First-principles data

aqueous conversion of [Ni(C6H4O2)(OH)(H2O)3]⁻ (octahedral, triplet, ligand bound by 2 phenolic O) to [Ni(C6H4O2)(OH)(H2O)2]⁻ (square pyramidal, triplet, ligand bound by 2 phenolic O), balanced by liquid water; ligand, in any protonation state: catecholate; PBE0-D3(BJ)/SMD//B3LYP-D4 with no outer waters (remark: not checked against measurements); standard Gibbs energy change at 25 °C 1.8 kJ/mol
aqueous conversion of [Cu(SO4)2(H2O)4]²⁻ (octahedral, doublet, ligand bound by 2 sulfuryl O) to [Cu(SO4)2(H2O)2]²⁻ (square pyramidal, doublet, ligand bound by 3 sulfuryl O), balanced by liquid water; ligand, in any protonation state: sulfate; LC-ωPBE-D3(BJ)/SMD//B3LYP-D4 with no outer waters (remark: not checked against measurements); standard Gibbs energy change at 25 °C -16.0 kJ/mol
aqueous conversion of [Y(C6H5O7)(H2O)5] (dodecahedral, singlet, ligand bound by 1 alcohol OH and 2 carboxyl O, protonated at coordinated alcohol O) to [Y(C6H5O7)(H2O)4] (capped trigonal prismatic, singlet, ligand bound by 1 alcohol OH and 2 carboxyl O, protonated at coordinated alcohol O), balanced by liquid water; ligand, in any protonation state: citrate; LC-ωPBE-D3(BJ)/SMD//B3LYP-D4 with no outer waters (remark: not checked against measurements); standard Gibbs energy change at 25 °C 8.0 kJ/mol
aqueous conversion of [Y(NO3)(H2O)7]²⁺ (capped square antiprismatic, singlet, ligand bound by 2 O) to [Y(NO3)(H2O)6]²⁺ (square antiprismatic, singlet, ligand bound by 2 O), balanced by liquid water; ligand, in any protonation state: nitrate; r2SCAN-D4/SMD//B3LYP-D4 with no outer waters (remark: not checked against measurements); standard Gibbs energy change at 25 °C 0.4 kJ/mol
aqueous conversion of [Hf(C2H4NO2)2(OH)2(H2O)] (pentagonal bipyramidal, singlet, ligand bound by 2 amine N and 2 carboxyl O) to [Hf(C2H4NO2)(C2H5NO2)(OH)3] (octahedral, singlet, ligand bound by 1 amine N and 2 carboxyl O, protonated at amine N), balanced by liquid water; ligand, in any protonation state: glycinate; PBE0-D3(BJ)/SMD//B3LYP-D4 with no outer waters (remark: not checked against measurements); standard Gibbs energy change at 25 °C -6.2 kJ/mol
the aqueous conversion of [Si(C4H4O5)(OH)3]⁻ (trigonal bipyramidal, singlet, ligand bound by 1 alcohol O and 1 carboxyl O, protonated at carboxyl O) to [Si(C4H3O5)(OH)2]⁻ (square pyramidal, singlet, ligand bound by 1 alcohol O and 2 carboxyl O), balanced by liquid water; ligand, in any protonation state: L-malate; r2SCAN-D4/SMD//B3LYP-D4 with no outer waters (remark: not checked against measurements); standard Gibbs energy change at 25 °C 21.3 kJ/mol
aqueous conversion of [MnCl(H2O)5]⁺ (octahedral, sextet) to [MnCl(H2O)4]⁺ (trigonal bipyramidal, sextet), any H2O consumed or released counted as liquid water; ωB97M-V/SMD//B3LYP-D4 with no outer waters (remark: not checked against measurements); standard Gibbs energy change at 25 °C 10.9 kJ/mol
aqueous conversion of [In(HO2)(OH)(H2O)4]⁺ (octahedral, singlet, ligand bound by 1 O, protonated at O) to [In(HO2)(OH)(H2O)5]⁺ (capped trigonal prismatic, singlet, ligand bound by 1 O, protonated at O), balanced by liquid water; ligand, in any protonation state: peroxide; ωB97M-V/SMD//B3LYP-D4 with 12 explicit outer waters and a learned potential's vibrations (remark: not checked against measurements; unsure by about 10 kJ/mol); standard Gibbs energy change at 25 °C 20.0 kJ/mol